The reaction Ge2H6(g) → Ge2H5* + H* (dissociative adsorption) at two neighbouring rebonded atoms at a step's foot (bare Si and bare Si) on otherwise H-terminated Si(001)-(2×1) with rebonded SB steps (4.73 nm² cell) was studied in rev-vdW-DF2//r2SCAN+rVV10 (remark: not checked against measurements), where its adsorption energy of the reactant before it reacts (negative values mean binding) equals -0.64 eV and its reaction energy from separated reactants to product equals -2.76 eV.